When a N interstitial (N(i)) in boron nitride (F-43m, No. 216) (charge +1, spin 1, about D2d symmetry, nucleus: B with 4 N at 1.55 to 1.56 Å, 6.04 Å from the atom with the most spin, mean of 8 alike) is calculated with r2SCAN on HSE06 geometries, the quadrupole coupling eQVzz/h of ¹¹B is 0.06 MHz and the net spin on the atom (in its Voronoi cell) is 0.001 electrons.